First-principles data

Q: What does GGA-PBEsol give for a (100)-cut slab of Li5CuO4 (about 10 Å thick (on the ordered crystal's own axes), with K for the outermost Li)?
A: The mean nearest-neighbour (NN) spacing is 1.932 Å, the thickness d from the bottommost to the topmost atom is 10.21 Å and the substituent–host NN distance in the slab is 2.338 Å.

Q: What does r²SCAN give for the (110) surface of Mo4Rh5Zn in P4/mmm (5.8 Å film)?
A: The mean nearest-neighbour (NN) spacing is 2.632 Å, the film thickness measured between the outermost atomic centers is 4.298 Å and the shortest interatomic distance is 2.570 Å.

Q: What does r²SCAN give for MoRh4(110) surface in No. 87 (8.5 Å film)?
A: The mean nearest-neighbour (NN) spacing is 2.605 Å, the film thickness measured between the outermost atomic centers is 7.417 Å and the shortest interatomic distance is 2.588 Å.

Q: What does r²SCAN give for SrPdP(11-20) surface in No. 194 (6.1 Å film)?
A: The mean nearest-neighbour (NN) spacing is 2.592 Å, the film thickness measured between the outermost atomic centers is 4.089 Å and the shortest interatomic distance is 2.301 Å.

Q: What does r²SCAN give for Hf4CuZn3(110) surface in No. 123 (6.8 Å film)?
A: The mean nearest-neighbour (NN) spacing is 2.783 Å, the film thickness measured between the outermost atomic centers is 4.776 Å and the shortest interatomic distance is 2.653 Å.

Q: What does HSE give for Sr2ScBiO6(11-20) surface in No. 148 (11.6 Å film)?
A: The mean nearest-neighbour (NN) spacing is 2.111 Å, the film thickness measured between the outermost atomic centers is 10.94 Å and the shortest interatomic distance is 1.885 Å.

Q: What does HSE give for the (010) surface of CsBC2F8 in P21/m (3.8 Å film)?
A: The mean nearest-neighbour (NN) spacing is 1.515 Å, the film thickness measured between the outermost atomic centers is 2.291 Å and the shortest interatomic distance is 1.351 Å.

Q: What does GGA-PBEsol give for the (110) surface of VPdAu in I4mm (7.8 Å film)?
A: The mean nearest-neighbour (NN) spacing is 2.612 Å, the film thickness measured between the outermost atomic centers is 6.034 Å and the shortest interatomic distance is 2.517 Å.

Q: What does GGA-PBEsol give for the (100) surface of Au2Al in Pnma (10.2 Å film)?
A: The mean nearest-neighbour (NN) spacing is 2.565 Å, the film thickness measured between the outermost atomic centers is 8.503 Å and the shortest interatomic distance is 2.499 Å.

Task: estimate the r2SCAN+rVV10 result for a freestanding sheet of Ag2MoBr6 in No. 148 (2 layers).
Answer: mean nearest-neighbour (NN) spacing 2.624 Å, thickness d from the bottommost to the topmost atom 8.962 Å and average spacing between adjacent layers 5.955 Å

Task: estimate the r²SCAN result for the (10-10) surface of YPtSn in P-62m (19.3 Å film).
Answer: mean nearest-neighbour (NN) spacing 2.839 Å, film thickness measured between the outermost atomic centers 17.82 Å and shortest interatomic distance 2.724 Å

Q: What does GGA-PBEsol give for the (010) surface of Y4Co4Ga in C2/m (6.0 Å film)?
A: The mean nearest-neighbour (NN) spacing is 2.471 Å, the film thickness measured between the outermost atomic centers is 4.247 Å and the shortest interatomic distance is 2.222 Å.

Task: estimate the GGA-PBEsol result for a (001)-cut slab of Pd4Au5 (about 12 Å thick ({100} on the underlying cubic axes), with Zn for the outermost Au).
Answer: mean nearest-neighbour (NN) spacing 2.725 Å, thickness d from the bottommost to the topmost atom 9.842 Å and substituent–host NN distance in the slab 2.659 Å

Task: estimate the r²SCAN result for Ir2AuSi2(101) surface in No. 139 (10.4 Å film).
Answer: mean nearest-neighbour (NN) spacing 2.413 Å, film thickness measured between the outermost atomic centers 9.303 Å and shortest interatomic distance 2.267 Å

Q: What does r²SCAN give for VCo3Ga2(110) surface in No. 123 (7.6 Å film)?
A: The mean nearest-neighbour (NN) spacing is 2.392 Å, the film thickness measured between the outermost atomic centers is 6.151 Å and the shortest interatomic distance is 2.260 Å.

Task: estimate the r²SCAN result for HfTa4Si3(100) surface in No. 140 (10.0 Å film).
Answer: mean nearest-neighbour (NN) spacing 2.575 Å, film thickness measured between the outermost atomic centers 9.057 Å and shortest interatomic distance 2.529 Å

Task: estimate the r²SCAN result for Y4HfRh5(110) surface in No. 123 (9.4 Å film).
Answer: mean nearest-neighbour (NN) spacing 2.791 Å, film thickness measured between the outermost atomic centers 7.464 Å and shortest interatomic distance 2.615 Å

Q: What does r²SCAN give for Ti6CSb2(111) surface in No. 225 (14.3 Å film)?
A: The mean nearest-neighbour (NN) spacing is 2.286 Å, the film thickness measured between the outermost atomic centers is 12.47 Å and the shortest interatomic distance is 2.044 Å.

Task: estimate the r²SCAN result for HfTa2N(100) surface in No. 129 (4.9 Å film).
Answer: mean nearest-neighbour (NN) spacing 2.237 Å, film thickness measured between the outermost atomic centers 3.124 Å and shortest interatomic distance 1.976 Å

Q: What does GGA-PBEsol give for a (10-10)-cut slab of Ti6CuTe2 (about 12 Å thick (on the ordered crystal's own axes), with Hf for the outermost Ti)?
A: The mean nearest-neighbour (NN) spacing is 2.621 Å, the thickness d from the bottommost to the topmost atom is 10.66 Å and the substituent–host NN distance in the slab is 2.712 Å.

Q: What does r²SCAN give for Hf2Rh2Au(100) surface in No. 127 (11.0 Å film)?
A: The mean nearest-neighbour (NN) spacing is 2.699 Å, the film thickness measured between the outermost atomic centers is 10.13 Å and the shortest interatomic distance is 2.610 Å.

Q: What does r²SCAN give for TlSe-type In0.5Ga0.5Te(100) surface in No. 140 (4.1 Å film)?
A: The mean nearest-neighbour (NN) spacing is 2.840 Å, the film thickness measured between the outermost atomic centers is 2.824 Å and the shortest interatomic distance is 2.655 Å.

Task: estimate the r²SCAN result for rutile MoO2(110) surface in No. 136 (13.9 Å film).
Answer: mean nearest-neighbour (NN) spacing 1.935 Å, film thickness measured between the outermost atomic centers 13.70 Å and shortest interatomic distance 1.808 Å

Q: What does GGA-PBEsol give for Fe2Co3Ge(10-10) surface in No. 164 (3.4 Å film)?
A: The mean nearest-neighbour (NN) spacing is 2.260 Å, the film thickness measured between the outermost atomic centers is 2.270 Å and the shortest interatomic distance is 2.179 Å.

Q: What does r²SCAN give for pyrite-type GeN2(110) surface (6.6 Å film)?
A: The mean nearest-neighbour (NN) spacing is 1.569 Å, the film thickness measured between the outermost atomic centers is 6.314 Å and the shortest interatomic distance is 1.231 Å.

Task: estimate the GGA-PBEsol result for a (001)-cut slab of ordered LaP0.8As0.2 (about 11 Å thick ({110} on the underlying cubic axes), with Sc for the outermost La).
Answer: mean nearest-neighbour (NN) spacing 2.771 Å, thickness d from the bottommost to the topmost atom 8.190 Å and substituent–host NN distance in the slab 2.590 Å

Task: estimate the GGA-PBEsol result for Mn2Co3Al(010) surface in No. 65 (11.9 Å film).
Answer: mean nearest-neighbour (NN) spacing 2.414 Å, film thickness measured between the outermost atomic centers 9.871 Å and shortest interatomic distance 2.405 Å

Task: estimate the r²SCAN result for Ba2Zn(110) surface in No. 139 (11.5 Å film).
Answer: mean nearest-neighbour (NN) spacing 3.367 Å, film thickness measured between the outermost atomic centers 8.790 Å and shortest interatomic distance 3.357 Å

Q: What does HSE give for the (100) surface of MgHg2S3 in Cmc21 (6.1 Å film)?
A: The mean nearest-neighbour (NN) spacing is 2.433 Å, the film thickness measured between the outermost atomic centers is 4.189 Å and the shortest interatomic distance is 2.419 Å.

Task: estimate the r²SCAN result for BaMgCu(100) surface in No. 129 (8.7 Å film).
Answer: mean nearest-neighbour (NN) spacing 2.868 Å, film thickness measured between the outermost atomic centers 6.598 Å and shortest interatomic distance 2.611 Å

Q: What does r²SCAN give for the (110) surface of TiW8 in I4/mmm (20.1 Å film)?
A: The mean nearest-neighbour (NN) spacing is 2.711 Å, the film thickness measured between the outermost atomic centers is 17.86 Å and the shortest interatomic distance is 2.674 Å.

Q: What does r²SCAN give for Sc2TiZn3(110) surface in No. 123 (4.6 Å film)?
A: The mean nearest-neighbour (NN) spacing is 2.652 Å, the film thickness measured between the outermost atomic centers is 2.755 Å and the shortest interatomic distance is 2.578 Å.